compound & symmetry & system & method & theoretical E$_{gap}$ [eV] \\
\hline
tetragonal N$_{2}$TaW & P4/mmm, tetragonal & in the unit cell of TaNbN$_{2}$ & GGA-PBEsol & 0.0 \\